Computed values

r2SCAN+U run on MgMnV2O8 in C2/m, element: O finished: energy to create one oxygen vacancy on a crystal facet = 0.12 eV
r2SCAN meta-GGA run on Co₂Fe₇ (11-21) surface in P-3m1 finished: surface energy per unit area = 2.8 J/m^2